Computed values

| compound | system | functional | remark | E$_{B}$(Ni 2p3/2) (E$_{F}$ = 0, calibrated to one experimental line) [eV] |
|---|---|---|---|---|
| bare (010) surface of NiSi (space group Pnma, b < a and b < c) | surface Ni atom (bonded to H and 3 Si, and to Si of the adsorbate; 0.2 Å above the adsorbate-free surface's top heavy atom) beside intact adsorbed SiH2, surface coverage 0.89 nm⁻² | RPBE ΔSCF on r2SCAN+rVV10 geometries | its lab check passed, but had no case like this; the thin slab distorts; the surface is metastable, as it has a lower form; its calibration, in a metal, may not carry over; at best metastable, as a reacted form is lower; a bond of the surface opens | 852.82 |